Relaxed structures from a DFT study of these cases:
- interstitial C in Mo3Si (Pm-3n)
- a neutral Mo vacancy in Mo3Si (Pm-3n)
- C trapped at a vacancy of Mo in Mo3Si (Pm-3n)
- a neutral Si vacancy in Mo3Si (Pm-3n)
- C trapped at a vacancy of Si in Mo3Si (Pm-3n)
- C migration by the interstitial mechanism in Mo3Si (Pm-3n)

They can include metastable forms, forms that only their symmetry keeps from distorting, and reference structures, such as a clean host or a free molecule. Many lattices were held, and may come from another functional. Learned potentials proposed many of the starting structures, and made any amorphous part.

A supercell (1 C, 96 Mo and 32 Si atoms), relaxed in r2SCAN:
129
Lattice="9.778 0 9.778 0 9.778 9.778 0 -9.778 9.778" pbc="T T T"
Mo 1.184 -0.038 2.423
Mo 2.446 -1.215 4.885
Si 0.005 0.012 4.879
Mo 2.494 1.219 4.862
Si 0.005 4.874 4.879
Mo 0 -2.432 6.107
Mo 0.007 2.443 6.104
Mo 1.225 -4.876 7.322
Si 2.446 -2.44 7.33
Mo 1.22 0.004 7.324
Mo 3.666 0.001 7.332
Mo 6.118 -0.01 7.349
Si 2.45 2.443 7.314
Mo 1.22 4.882 7.323
Mo 0.005 2.443 8.55
Mo 4.888 -2.455 8.557
Mo 4.874 2.443 8.595
Mo 2.408 -6.095 9.703
Si 4.877 -4.906 9.786
Mo 2.438 -3.658 9.777
Mo 2.442 -1.22 9.776
Mo 7.323 -1.23 9.779
Si 4.874 -0.018 9.783
Si 9.753 -0.011 9.767
Mo 2.441 1.222 9.776
Mo 7.295 1.214 9.773
Mo 2.441 3.664 9.775
Si 4.874 4.904 9.783
Mo 2.442 6.106 9.775
Mo 4.878 -2.474 11.003
Mo 0.015 2.443 10.994
Mo 4.878 2.443 11.017
Si 2.007 -7.331 11.897
Mo 3.646 -4.985 12.234
Mo 1.185 -4.854 12.201
Mo 6.12 -4.894 12.228
Si 2.452 -2.469 12.221
Si 7.328 -2.456 12.223
Mo 1.227 -0.008 12.217
Mo 3.659 -0.013 12.224
Mo 6.092 -0.013 12.224
Mo 8.524 -0.013 12.217
Si 2.446 2.443 12.226
Si 7.276 2.443 12.244
Mo 1.227 4.894 12.217
Mo 3.659 4.899 12.224
Mo 6.092 4.899 12.224
Si 2.452 7.356 12.221
C 3.444 -7.345 12.872
Mo 4.886 -2.472 13.443
Mo 9.777 -2.443 13.443
Mo 0.018 2.443 13.443
Mo 9.711 2.443 13.438
Mo 4.886 7.358 13.443
Mo 4.878 2.443 13.458
Mo 5.215 -7.334 13.601
Mo 2.495 -6.114 14.637
Mo 7.426 -6.096 14.703
Si 4.939 -4.868 14.697
Mo 2.446 -3.678 14.663
Mo 7.349 -3.66 14.674
Mo 2.45 -1.236 14.661
Mo 7.328 -1.22 14.669
Si 0.032 -0.015 14.664
Si 4.885 -0.008 14.667
Mo 2.453 1.216 14.666
Mo 7.322 1.219 14.676
Mo 2.453 3.669 14.666
Mo 7.321 3.667 14.676
Si 0.032 4.901 14.664
Si 4.885 4.894 14.667
Mo 2.45 6.121 14.66
Mo 7.328 6.105 14.669
Si 4.939 9.754 14.698
Mo 0 -2.46 15.885
Mo 4.889 -2.444 15.894
Mo 0.041 2.443 15.882
Mo 4.887 2.443 15.899
Mo 4.889 7.33 15.894
Mo 4.95 -7.335 15.975
Si 7.351 -7.335 17.121
Mo 3.666 -4.893 17.109
Mo 6.118 -4.882 17.127
Mo 8.563 -4.878 17.119
Si 2.446 -2.453 17.108
Si 7.333 -2.436 17.114
Mo 1.225 -0.016 17.101
Mo 3.67 -0.007 17.105
Mo 6.108 0.003 17.118
Mo 8.555 0.004 17.107
Si 2.454 2.443 17.085
Si 7.332 2.443 17.116
Mo 3.67 4.892 17.105
Mo 6.108 4.883 17.118
Mo 8.555 4.882 17.107
Si 7.333 7.322 17.114
Mo 9.758 -7.335 18.3
Mo 4.887 -2.437 18.335
Mo 9.776 -2.439 18.331
Mo 9.776 7.324 18.331
Mo 4.887 2.443 18.354
Si 9.753 -4.881 19.545
Mo 2.407 1.203 19.481
Mo 7.295 -6.106 19.551
Mo 7.323 -3.662 19.557
Mo 2.438 -1.233 19.555
Mo 7.327 -1.22 19.556
Si 4.876 0.014 19.564
Si 9.776 0.004 19.551
Mo 7.331 1.221 19.558
Mo 7.331 3.665 19.558
Si 9.776 4.882 19.55
Mo 7.327 6.106 19.555
Mo 9.591 -7.335 20.72
Mo 4.879 -2.418 20.781
Mo 9.771 -2.435 20.774
Mo 4.871 2.443 20.813
Mo 9.771 7.321 20.774
Mo 8.524 -4.879 21.995
Si 7.328 -2.436 22.001
Mo 6.12 0.002 22.006
Mo 8.563 -0.007 22.005
Mo 3.645 0.095 22.014
Si 7.393 2.443 21.971
Mo 8.563 4.893 22.005
Mo 9.776 -2.45 23.221
Mo 7.349 -1.232 24.452
Mo 7.426 1.204 24.481
Mo 8.563 -0.015 26.897

A supercell (1 C, 95 Mo and 32 Si atoms), relaxed in r2SCAN:
128
Lattice="9.778 0 9.778 0 9.778 9.778 0 -9.778 9.778" pbc="T T T"
C 1.259 -0.959 2.692
Mo 0.03 -2.481 3.688
Mo 0.003 2.474 3.671
Mo 2.393 -1.216 4.888
Si -0.001 0.049 4.935
Si 4.838 -0.005 4.854
Mo 2.432 1.241 4.927
Mo 0.007 -2.448 6.126
Mo 0.002 2.463 6.125
Mo 1.222 -4.886 7.333
Si 2.444 -2.442 7.345
Mo 3.668 -0.001 7.349
Mo 6.115 -0.001 7.335
Si 2.443 2.448 7.347
Mo 1.222 4.892 7.335
Mo 1.227 0.005 7.363
Mo 0.005 -7.325 8.547
Mo 0.015 7.335 8.544
Mo 4.899 -2.439 8.56
Mo 4.896 2.438 8.559
Mo 2.442 -6.101 9.775
Si 0.003 -4.882 9.778
Mo 2.45 -3.661 9.779
Mo 2.455 -1.219 9.787
Mo 7.374 -1.226 9.789
Si 4.92 -0.005 9.803
Mo 2.453 1.219 9.787
Mo 7.366 1.223 9.787
Mo 2.447 3.664 9.784
Si 0.002 4.893 9.781
Si 4.89 4.888 9.777
Mo 2.449 6.104 9.765
Mo 0.007 -7.314 11.003
Mo 4.915 -2.448 11.003
Mo 4.911 2.438 11.003
Mo 0.038 7.331 10.989
Si 2.4 -7.335 12.222
Mo 1.22 -4.871 12.222
Mo 3.666 -4.89 12.222
Mo 6.112 -4.891 12.223
Si 2.458 -2.429 12.221
Si 7.387 -2.408 12.225
Mo 1.221 -0.001 12.222
Mo 3.73 -0.002 12.22
Mo 6.261 -0.006 12.224
Mo 8.96 -0.011 12.225
Si 2.452 2.416 12.221
Si 7.367 2.41 12.225
Mo 1.225 4.861 12.222
Mo 3.676 4.855 12.221
Mo 6.117 4.89 12.222
Si 2.472 7.244 12.196
Mo 4.849 -7.352 13.446
Mo 4.914 -2.45 13.44
Mo 4.909 2.44 13.441
Mo 4.857 7.336 13.44
Si 4.919 -0.005 14.638
Mo 2.44 -6.095 14.672
Mo 7.324 -6.117 14.665
Si 0 -4.875 14.669
Si 4.886 -4.896 14.664
Mo 2.448 -3.658 14.661
Mo 7.333 -3.679 14.671
Mo 2.454 -1.216 14.654
Mo 7.371 -1.227 14.661
Mo 2.453 1.221 14.654
Mo 7.356 1.228 14.665
Mo 2.45 3.663 14.66
Mo 7.338 3.676 14.663
Si 4.889 4.891 14.666
Mo 2.446 6.101 14.68
Mo 7.325 6.115 14.663
Mo 4.883 -7.34 15.893
Mo 4.899 -2.44 15.882
Mo 4.895 2.443 15.884
Mo 4.87 7.341 15.89
Si 7.335 -7.334 17.115
Mo 3.668 -4.892 17.107
Mo 6.112 -4.893 17.114
Mo 8.555 -4.889 17.11
Si 2.446 -2.449 17.086
Si 7.335 -2.445 17.112
Mo 1.23 0.003 17.077
Mo 3.671 0.001 17.085
Mo 6.115 0 17.109
Mo 8.553 0.005 17.125
Si 2.441 2.448 17.1
Si 7.333 2.449 17.111
Mo 3.667 4.89 17.113
Mo 6.112 4.89 17.111
Mo 8.555 4.894 17.116
Si 7.333 7.335 17.113
Mo 4.883 -2.441 18.323
Mo 9.774 -2.438 18.345
Mo 4.883 2.439 18.329
Mo 9.772 2.443 18.344
Mo 2.45 -1.217 19.483
Si 0.031 0.026 19.529
Mo 2.439 1.224 19.518
Mo 7.34 -6.107 19.561
Mo 7.328 -3.666 19.559
Mo 7.311 -1.221 19.556
Si 4.855 0 19.589
Si 9.767 0.001 19.58
Mo 7.311 1.22 19.561
Mo 7.327 3.664 19.559
Si 4.887 4.885 19.556
Mo 7.341 6.104 19.559
Mo 4.864 -2.44 20.771
Mo 9.771 -2.436 20.782
Mo 4.852 2.432 20.777
Mo 9.769 2.439 20.783
Mo 8.555 -4.872 22
Si 7.308 -2.421 22
Mo 3.252 -0.01 21.994
Mo 5.959 -0.004 22.001
Mo 8.492 -0.001 22
Si 7.3 2.42 22.002
Mo 8.552 4.878 22
Mo 9.77 -2.436 23.218
Mo 9.767 2.439 23.219
Mo 7.308 -1.22 24.445
Si 9.765 0 24.423
Mo 7.308 1.217 24.444
Si 9.775 4.877 24.451
Mo 9.772 -2.436 25.655
Mo 9.772 2.439 25.66
Mo 8.555 0.001 26.884

A supercell (1 C, 96 Mo and 31 Si atoms), relaxed in r2SCAN:
128
Lattice="9.778 0 9.778 0 9.778 9.778 0 -9.778 9.778" pbc="T T T"
Mo 1.19 -0.001 2.349
Mo -0.001 -2.442 3.662
Mo -0.001 2.445 3.654
Si 0.002 0.002 4.85
Mo 2.439 -1.22 4.875
Mo 2.435 1.22 4.872
Mo 0.001 -2.441 6.107
Mo 1.221 -4.894 7.334
Si 2.441 -2.448 7.332
Mo 1.22 0 7.327
Mo 3.66 0 7.329
Mo 6.102 0 7.325
Si 2.439 2.444 7.326
Mo 1.219 4.896 7.336
Mo 4.888 -2.442 8.557
Mo 4.88 2.444 8.555
Mo 0.024 7.406 8.564
Mo 2.443 -6.118 9.778
Si 4.889 -4.886 9.778
Mo 2.439 -3.67 9.778
Mo 2.437 -1.225 9.778
Mo 7.328 -1.197 9.778
Si 4.891 0.001 9.778
Mo 2.44 1.217 9.778
Mo 7.325 1.217 9.778
Mo 2.432 3.654 9.778
Si 4.891 4.885 9.778
Mo 2.463 6.088 9.778
Mo 4.888 -2.442 10.999
Mo 4.88 2.444 11
Mo 0.024 7.405 10.992
Si 2.443 -7.342 12.215
Mo 1.221 -4.894 12.222
Mo 3.664 -4.89 12.219
Mo 6.109 -4.884 12.219
Si 2.441 -2.448 12.224
Si 7.34 -2.441 12.217
Mo 1.219 0 12.229
Mo 3.66 0 12.227
Mo 6.102 0 12.231
Mo 8.536 0.008 12.19
Si 2.439 2.444 12.229
Si 7.323 2.446 12.224
Mo 1.22 4.896 12.22
Mo 3.666 4.885 12.222
Mo 6.109 4.887 12.224
Si 2.46 7.331 12.223
Mo 4.885 -7.333 13.443
Mo 0.001 -2.441 13.448
Mo 4.885 -2.443 13.444
Mo 4.882 2.442 13.446
Mo 4.891 7.332 13.446
Mo 2.441 -6.109 14.663
Mo 7.331 -6.11 14.666
Si 4.888 -4.89 14.664
Si 9.776 -4.888 14.666
Mo 2.441 -3.668 14.668
Mo 7.332 -3.664 14.663
Mo 2.439 -1.22 14.681
Mo 7.334 -1.221 14.66
Si 0.003 0.002 14.706
Si 4.884 0.001 14.676
Mo 2.435 1.22 14.684
Mo 7.336 1.223 14.662
Mo 2.441 3.669 14.671
Mo 7.331 3.668 14.668
Si 4.888 4.888 14.669
Si 9.776 4.89 14.668
Mo 2.441 6.11 14.666
Mo 7.332 6.114 14.671
Mo 4.882 -7.336 15.887
Mo -0.001 -2.442 15.894
Mo 4.891 -2.445 15.887
Mo -0.001 2.445 15.902
Mo 4.885 2.445 15.891
Mo 9.776 2.446 15.884
Mo 4.885 7.335 15.89
Si 7.323 -7.332 17.11
Mo 3.666 -4.893 17.111
Mo 6.109 -4.891 17.11
Mo 8.555 -4.896 17.112
Si 2.459 -2.446 17.111
Si 7.341 -2.445 17.106
Mo 3.656 -0.006 17.118
Mo 6.111 0.001 17.11
Mo 8.557 0.002 17.103
Si 2.443 2.436 17.119
Si 7.332 2.448 17.111
Mo 3.664 4.888 17.114
Mo 6.109 4.894 17.115
Mo 8.555 4.899 17.114
Si 7.34 7.337 17.116
Mo 1.189 -0.001 17.207
Mo 9.758 -7.357 18.346
Mo 4.909 -2.455 18.329
Mo 9.776 -2.444 18.333
Mo 4.887 2.445 18.335
Mo 9.773 2.447 18.333
Mo 7.322 -6.118 19.556
Si 9.776 -4.909 19.556
Mo 7.34 -3.675 19.556
Mo 2.517 -1.265 19.556
Mo 7.336 -1.224 19.556
C 0.584 -0.347 19.558
Si 4.888 0.012 19.556
Si 9.772 0.002 19.556
Mo 2.404 1.217 19.556
Mo 7.334 1.225 19.556
Mo 7.336 3.678 19.556
Si 9.775 4.925 19.556
Mo 7.339 6.132 19.556
Mo 9.758 -7.357 20.765
Mo 4.909 -2.455 20.782
Mo 9.776 -2.444 20.778
Mo 4.887 2.445 20.777
Mo 9.773 2.447 20.778
Mo 8.555 -4.896 22
Si 7.341 -2.445 22.005
Mo 3.657 -0.006 21.994
Mo 6.111 0.001 22.001
Mo 8.557 0.002 22.008
Si 7.332 2.448 22.001
Mo 8.555 4.899 21.997
Mo 9.776 2.446 23.227
Si 4.883 0.001 24.436
Mo 7.336 1.223 24.45
Mo 7.334 -1.221 24.452
Mo 8.536 0.008 26.921

A supercell (1 C, 96 Mo and 31 Si atoms), relaxed in r2SCAN:
128
Lattice="9.778 0 9.778 0 9.778 9.778 0 -9.778 9.778" pbc="T T T"
Mo 1.196 0.007 2.402
Mo 2.439 -1.221 4.879
Mo 2.437 1.22 4.877
Mo 0 -2.445 6.109
Mo 1.22 -4.897 7.337
Si 2.445 -2.446 7.332
Mo 1.223 0 7.331
Mo 3.667 0 7.332
Mo 6.113 0 7.333
Si 2.443 2.441 7.33
Mo 1.221 4.887 7.331
Mo -0.001 -2.444 8.555
Mo 4.896 -2.441 8.558
Mo 4.887 2.444 8.557
Mo 0.011 7.359 8.553
Mo 2.443 -6.115 9.778
Si 4.891 -4.886 9.779
Mo 2.443 -3.669 9.778
Mo 2.443 -1.223 9.777
Mo 7.363 -1.197 9.785
Si 4.907 0 9.779
Mo 2.444 1.219 9.779
Mo 7.345 1.222 9.789
Mo 2.438 3.662 9.777
Si 4.887 4.889 9.779
Mo 2.451 6.104 9.775
Mo 4.897 -2.439 10.999
Mo 4.886 2.443 11
Mo 0.011 7.401 10.997
Si 2.442 -7.334 12.215
Mo 1.221 -4.889 12.222
Mo 3.665 -4.889 12.221
Mo 6.11 -4.886 12.221
Si 2.446 -2.446 12.219
Si 7.34 -2.442 12.221
Mo 1.221 0.001 12.227
Mo 3.666 0.001 12.223
Mo 6.112 0.001 12.232
Mo 8.552 0.013 12.206
Si 2.441 2.447 12.224
Si 7.326 2.449 12.228
Mo 1.219 4.896 12.22
Mo 3.664 4.891 12.222
Mo 6.108 4.891 12.223
Si 2.447 7.334 12.215
Mo 4.886 -7.334 13.445
Mo 0 -2.439 13.442
Mo 4.889 -2.444 13.445
Mo 9.776 -2.445 13.441
Mo 4.885 2.444 13.447
Mo 9.776 2.452 13.441
Mo 4.886 7.335 13.447
Si 9.776 0.001 14.645
Si 4.887 -9.777 14.662
Mo 2.442 -6.11 14.665
Mo 7.333 -6.111 14.669
Si 4.89 -4.891 14.666
Si 9.776 -4.892 14.668
Mo 2.444 -3.668 14.663
Mo 7.335 -3.666 14.666
Mo 2.445 -1.221 14.667
Mo 7.334 -1.222 14.666
Si 4.887 0 14.67
Mo 2.443 1.223 14.669
Mo 7.334 1.223 14.666
Mo 2.442 3.669 14.669
Mo 7.332 3.669 14.669
Si 4.887 4.89 14.669
Si 9.776 4.891 14.667
Mo 2.439 6.112 14.667
Mo 7.332 6.113 14.669
Mo 4.887 -7.336 15.89
Mo 0.002 -2.45 15.886
Mo 4.892 -2.445 15.888
Mo 0.002 2.439 15.905
Mo 4.886 2.445 15.891
Mo 9.776 2.445 15.887
Mo 4.887 7.337 15.89
Si 7.332 -7.34 17.112
Mo 3.666 -4.893 17.112
Mo 6.11 -4.89 17.113
Mo 8.556 -4.899 17.117
Si 2.456 -2.455 17.101
Si 7.337 -2.446 17.11
Mo 1.221 -0.009 17.142
Mo 3.669 -0.004 17.108
Mo 6.114 -0.001 17.114
Mo 8.557 0.002 17.111
Si 2.443 2.436 17.11
Si 7.33 2.445 17.114
Mo 3.664 4.89 17.115
Mo 6.108 4.891 17.114
Mo 8.553 4.889 17.111
Si 7.34 7.332 17.113
Mo 4.891 -2.447 18.334
Mo 4.881 2.442 18.336
Mo 9.775 2.445 18.334
Mo 9.768 -7.365 18.357
C 0.385 -0.373 19.222
Mo 2.432 -1.23 19.546
Mo 2.38 1.219 19.548
Mo 7.324 -6.114 19.557
Si 9.776 -4.906 19.557
Mo 7.333 -3.67 19.557
Mo 7.332 -1.222 19.558
Si 4.864 0.004 19.558
Si 9.774 0.002 19.558
Mo 7.329 1.223 19.559
Mo 7.332 3.673 19.557
Si 9.776 4.917 19.559
Mo 7.339 6.128 19.554
Mo 9.764 -7.347 20.778
Mo 4.891 -2.446 20.78
Mo 9.776 -2.444 20.776
Mo 4.88 2.441 20.777
Mo 9.774 2.447 20.778
Mo 8.554 -4.89 22
Si 7.333 -2.442 22.004
Mo 3.65 -0.003 21.995
Mo 6.106 0.001 22.002
Mo 8.555 0.003 22.005
Si 7.33 2.447 22.004
Mo 8.556 4.897 21.997
Mo 9.776 2.444 23.228
Mo 7.336 -1.221 24.453
Si 9.774 0.001 24.476
Mo 7.338 1.221 24.454
Mo 8.556 -0.007 26.956
